| Formula | Symmetry | Method | Remark | Result |
|---|---|---|---|---|
| La3PI3 | I4132 | r2SCAN+rVV10 | - | 400–700 nm absorption cross section per volume of a sphere in water in the small-particle limit 15 μm²/μm³; 700–1350 nm absorption cross section per volume of a sphere in water in the small-particle limit 18 μm²/μm³ |
| AlAuY | P-62m, hexagonal | r²SCAN | metallic, and in good metals electrons carry most of the heat | bulk/shear modulus ratio 2.18; longitudinal sound velocity 4.43 km s⁻¹; shear sound velocity 2.36 km s⁻¹; average acoustic velocity 2.64 km s⁻¹; Debye temperature θ<sub>D</sub> 286 K; minimum lattice thermal conductivity κ<sub>min</sub> 0.67 W m-1 K-1 |
| C8H18Cl6N10P6 | P-1 | r2SCAN+rVV10 | - | n(C 2p) per atom summed over filled states 3.0; centroid of the occupied C 2p PDOS (E<sub>VBM</sub> = 0) -4.78 eV; n(H 1s) per atom summed over filled states 0.7; centroid of the occupied H 1s PDOS (E<sub>VBM</sub> = 0) -4.88 eV; n(P 3p) per atom summed over filled states 1.5; centroid of the occupied P 3p PDOS (E<sub>VBM</sub> = 0) -6.51 eV |
| TaIn<sub>2</sub>Br<sub>6</sub> | P-1, triclinic | r2SCAN+rVV10 | - | effective mass of electrons along the crystallographic b axis 1.0 m_0; electron effective mass at 13° from c* 7.0 m_0; effective mass m<sub>n</sub>* for electrons 13° away from the a axis 17 m_0 |
| Ir<sub>2</sub>InO<sub>6</sub> | P2<sub>1</sub>/m, monoclinic | r²SCAN | - | m<sub>h</sub>* at 9° from [10−1] 2.3 m_0; effective mass of holes in the b direction 3.9 m_0; m<sub>h</sub>* at 11° from [101] 4.2 m_0 |
| Sr<sub>4</sub>SiAs<sub>4</sub> | P4<sub>2</sub>/nmc, tetragonal | r2SCAN+rVV10 shifted to the HSE06 gap | - | refractive index extrapolated to infinite wavelength 2.90; optical permittivity ε<sub>opt</sub> 8.42; optical constant n at 589 nm 3.45; double refraction at long wavelengths 0.064; 589 nm birefringence 0.062; direct optical absorption onset E<sub>onset</sub> at 1 μm⁻¹ 1.52 eV |
| AlMg<sub>3</sub>Ba | P2<sub>1</sub>/m, monoclinic | r²SCAN | - | intraband plasma frequency 3.11 eV; v<sub>F</sub>,rms 4.42 ×10⁵ m/s; resistivity–mean free path product (ρλ) 24.9 ×10⁻¹⁶ Ω m²; minimum unscreened plasma frequency 2.01 eV; plasma frequency along the direction where it is highest 3.86 eV; resistivity × MFP along the best axis 17.3 ×10⁻¹⁶ Ω m² |
| La2Zn2Ga | C2/m | r²SCAN | - | density of states at the Fermi level 0.56 per eV per atom |
| Bi<sub>3</sub>Pt<sub>2</sub> | R-3c, rhombohedral | r2SCAN+rVV10 | - | average net Bader charge per Pt atom -0.82 e; average net Bader charge per Bi atom 0.55 e |
| Sn<sub>5</sub>As<sub>4</sub>Se | C2/m, monoclinic | r²SCAN | - | Im ε<sub>inter</sub> at ħω = 3 eV 17; Im ε<sub>inter</sub> at ħω = 5 eV 2.8 |
| RuThSi<sub>3</sub> | I4mm, tetragonal | r²SCAN | - | reflectance (λ = 450 nm) 52 %; reflectance (λ = 550 nm) 54 %; reflectance (λ = 633 nm) 55 %; reflectance (λ = 650 nm) 55 % |
| Ta3WB4 | Pm | r²SCAN | - | shortest B–B distance 1.89 Å; W–B nearest-neighbor distance 2.35 Å; Ta–B nearest-neighbor distance 2.36 Å |
| NbTaZr | I4mm, tetragonal | r²SCAN | - | mean atomic volume 20 Å^3/atom |
| zirconium(IV) bromide | P2/c, monoclinic | HSE | - | calculated minimum direct band gap 3.83 eV; calculated E<sub>gap</sub> with SO coupling 3.72 eV |
| AlKP | C2/m, monoclinic | r²SCAN | - | effective mass of holes at 11° to the a-axis 0.24 m_0; effective mass of holes in the b direction 1.1 m_0; effective mass of holes at 11° to the ab-plane normal 1.3 m_0 |
| Ti<sub>2</sub>ZrS | Pnma, orthorhombic | r²SCAN | - | real part of the dielectric function at 633 nm 4.3; imaginary dielectric function ε<sub>2</sub>(633 nm) 26 |